According to PBEsol-1/2, Hf3GeO8 (space group I-42m) has an excess of the least direct gap over the band gap in PBEsol-1/2 of 0.10 eV.
According to PBEsol-1/2, TiV2O7 (space group Pa-3) has an excess of the least direct gap over the band gap in PBEsol-1/2 of 0.00 eV.
According to PBEsol-1/2, BaThN2 (space group R-3m) has an excess of the least direct gap over the band gap in PBEsol-1/2 of 0.00 eV.